NaReO₄ (sodium rhenate(VII)) (I4₁/a), temperature: 300 K / r2SCAN meta-GGA / Cv-weighted anharmonic phonon linewidth as % of frequency: 5.6
Y₃AgAu₂ (P4/mmm), 197Au Mössbauer parameters / r2SCAN meta-GGA / quadrupole splitting (QS) at the Au site: -0.20 mm/s / Vzz at the Au nucleus: -1.87 ×10²¹ V/m² / η of the EFG at Au: 0.00
Bi2Sn3Te2S4 (R-3m), electrons / HSE06 + spin-orbit coupling / S (600 K, doping 1e+18 cm⁻³): -7 μV K⁻¹
MnIrBr₆ (P-31m) / r²SCAN+U+rVV10 / Vzz at the Mn nucleus: -0.21 ×10²¹ V/m² / magnitude of the Mn quadrupole coupling constant: 1.69 MHz / highest Mn NQR frequency: 0.506 MHz / Vzz at the Ir nucleus: -9.34 ×10²¹ V/m² / η of the EFG at Ir: 0.00
Cs₆AlS₄ (P6₃mc) / HSE06 hybrid DFT / computed band gap: 1.00 eV
Hf7TiO16 (P1), interstitial O, in the growth that favours it most / r²SCAN with HSE06 band edges (remark: further charges may be stable) / formation energy E_f of the defect with charge +1 for a Fermi level at the top of the valence band: 1.40 eV
TmIn₃(100)/NbAs(001) / r²SCAN+rVV10 (remark: the work of separation and contact potential missed their lab checks) / interfacial work of separation: 1.54 J/m2 / junction contact potential: -0.77 eV
Pbca ZnSb(100) on I4mm BaSrTi2O6(110) [perovskite (100)] / r²SCAN+rVV10 with HSE06 band edges (remark: this method missed its lab check) / CBO (film relative to the substrate): -0.64 eV
SnAs₄Te₇ (P-3m1), hole transport / HSE06 + spin-orbit coupling / S (600 K, doping 1e+18 cm⁻³): 44 μV K⁻¹ / S (600 K, doping 1e+21 cm⁻³): 21 μV K⁻¹
I4/mmm MoSi2(101) on Pnma LaAsTe(001) / r²SCAN+rVV10 with HSE06 band edges (remark: this method failed a lab check: a barrier's change between two metals on one substrate) / p-SBH: 0.37 eV
Sr4SbNTe (Cmcm), holes / HSE06 + spin-orbit coupling / max. power factor/τ (Seebeck magnitude ≥ 100 μV/K, T = 300 K): 4.7 ×10¹⁰ W/(m K² s)
Li3Zn2SbO6 (C2/m) / r2SCAN meta-GGA / phonon contribution to the entropy (T = 50 K): 11 J/(mol K)
NbCoNiPt (Pmmm) / r2SCAN meta-GGA / η of the EFG at Co: 0.06
Na3IrF6 (P21/c) / r2SCAN meta-GGA / Vzz at the Ir nucleus: -1.87 ×10²¹ V/m² / η of the EFG at Ir: 0.72 / magnitude of the Ir quadrupole coupling constant: 36.9 MHz / highest Ir NQR frequency: 20.0 MHz
Zr₂FeIn (P4/mmm) / r2SCAN meta-GGA / mean spins by Hirshfeld partitioning (Fe): 1.88 μB
Si₃Ge(112) [diamond structure (110)]/CuGaS₂(110) heterostructure / HSE06 hybrid DFT (remark: not checked against measurements) / CBO (film relative to the substrate): -0.29 eV
Ge₅Si₁₁ (P1) / r²SCAN + spin-orbit coupling (remark: The undoped crystal's own electrons and holes change the coefficient by 10 μV/K or more up to 10¹⁹ per cm³ at 900 K, and the second set's often at heavier doping and lower temperature too. Those values hang on the gap, and on giving electrons and holes the same relaxation time. r2SCAN usually makes a gap too narrow. HSE06 gives these bands a gap of 1.03 eV) / intrinsic Seebeck coefficient along the direction of highest electrical conductivity at 600 K: -35 μV K⁻¹ / intrinsic Seebeck coefficient along the direction of highest electrical conductivity at 900 K: -9 μV K⁻¹ / intrinsic Seebeck coefficient along the least conductive principal axis at 900 K: 36 μV K⁻¹
Pt₂NiAl (Cmmm) / r2SCAN meta-GGA / Vzz at the Pt nucleus: 15.9 ×10²¹ V/m² / η of the EFG at Pt: 0.47 / η of the EFG at Ni: 0.27
Ca2Al2Hf2O9 (Pbcn), Si on Al's site, in the growth that favours it most / r²SCAN with HSE06 band edges / defect formation energy with EF halfway between the VBM and CBM: -0.85 eV
Hf₂ON₂ (I4/mmm), V_N, under the most favorable growth conditions for the defect / r²SCAN with HSE06 band edges (remark: further charges may be stable) / formation energy E_f of the defect with charge +2 for a Fermi level at the top of the valence band: -0.83 eV / formation energy E_f of the defect with charge +1 for a Fermi level at the top of the valence band: 0.30 eV
rhombohedral LaAlO3 (R-3c), Hf on Al's site next to Hf on Al's site / PBE0 (remark: the host may rearrange around Hf_Al–Hf_Al(0)) / (2+/0) defect level above the top of the valence band: 5.29 eV
CaBi₂O₅ (Cmcm), hole transport / r²SCAN + spin-orbit coupling (remark: The undoped crystal's own electrons and holes change the coefficient by 10 μV/K or more up to 10²¹ per cm³ at 300 K, up to 10²¹ at 600 K and up to 10²¹ at 900 K, and the second set's often at heavier doping and lower temperature too. Those values, of which some even have their sign reversed, hang on the overlap, and on giving electrons and holes the same relaxation time. r2SCAN can close a real gap. HSE06 gives these bands no gap) / S (900 K, doping 1e+21 cm⁻³): -9 μV K⁻¹
BaHgF₆ (R-3m) / r2SCAN meta-GGA / magnitude of the Hg quadrupole coupling constant: 75.2 MHz / highest Hg NQR frequency: 37.6 MHz
WP₃O₉ (Cc) / r²SCAN+U / W RMS displacement per axis at 298 K: 0.075 Å / P RMS displacement per axis at 298 K: 0.083 Å / O RMS displacement per axis at 298 K: 0.121 Å